Computed values

Calculations on Ge3Ga3Sb3Se2S (P31m, no. 157) with LDA (remark: doubtful: it relaxed to a cell whose proportions differ from the given one's by over 8%) yield a heat of formation of -0.23 eV/atom.
Calculations on Au2CaF8 (C2/m, no. 12) with BEEF-vdW (remark: doubtful) yield a conduction-band effective mass of 2.01 mₑ.
With HSE06, we obtain for MgAs4O8 (P-1, no. 2) (remark: doubtful: it relaxed to a cell whose proportions differ from the given one's by over 8%) a cell volume per atom of 16.2 Å³ per atom.
Calculations on Mg2AuAg (Fm-3m) with HSE06 yield a calculated E_gap of 0.00 eV.